Simulation summary

r²SCAN+rVV10 run on amorphous Al2O3 with 7.2 OH per nm², etch step *Al + *OH + HF(g) → *Al-F + H2O(g) (HF turning OH into H2O), 1.11 nm² cell (remark: one patch of a glass that a learned potential made; other bonds change too; the surface is metastable, as it has a lower form) finished: zero-point correction to the activation barrier (from the adsorbed state) = 0.00 eV, zero-point correction to the transition-state energy (relative to the separated reactants) = 0.12 eV, zero-point correction to the adsorption energy before reaction = 0.12 eV, zero-point correction to the reaction energy (from the separated reactants to the separated products) = 0.12 eV
r²SCAN+rVV10 run on an N dangling bond (backed by two Si and one Ga) near the interface of Si3N4 on the polar faces of Al0.25Ga0.75N, 1.5 Å into the amorphous Si3N4 from interface 1, the metal face, (0001), of Al0.25Ga0.75N against Si3N4, total charge 0, reaction: N-H + H′2 → N-H′ + HH′ (remark: one path at one site in one model; not checked against measurements) finished: energy of the initial state relative to the neutral passivated site alone and H2 in the gas = 0.67 eV, energy of the transition state relative to the neutral passivated site alone and H2 in the gas = 2.15 eV, energy of the final state relative to the neutral passivated site alone and H2 in the gas = 0.67 eV
r²SCAN + T-matrix and Boltzmann transport run on β-Ga2O3 in C2/m, Be_Ga, Ga tetrahedral site, q = +1, defect density 1e20 cm⁻³, without phonon–carrier scattering, orientation-averaged (remark: this method missed its lab check on dopants that give free carriers; the defect's scattering is probably a little low) finished: lattice thermal conductivity at 300 K (with only the defect's force-constant change) = 14.1 W/(m K)
TASK on r²SCAN geometries run on Ta-substituted α-Ga2O3 (R-3c) ([Ta] = 1.3×10²¹ cm⁻³, 3.12% of Ga sites), dopants neutral and periodically arranged, cell fixed at undoped r2SCAN, Wyckoff site symmetry 1, no SOC (remark: not checked against measurements; another form is close in energy, and other methods may prefer it; dopant states pin the Fermi level, so the carrier count is an estimate) finished: Fermi level above the conduction band edge = 0.876 eV